HSE06 on r2SCAN geometries gives an O atom (bonded to 3 In and 1 Zn; 3.11 Å from the defect) at interstitial H (charge -1; as a hydroxyl; nearest metals Zn at 2.3 Å, Zn at 2.6 Å, In at 2.9 Å, In at 3.0 Å and In at 3.3 Å) in amorphous InGaZnO4 of low density (5.24 g/cm³) (remark: such values missed their lab check; a learned potential made the glass; metals trap two of the electrons, and in HSE06 such forms are almost never as stable as charge +1) an electric quadrupole coupling constant C_Q of the O-17 nucleus of -1.24 MHz.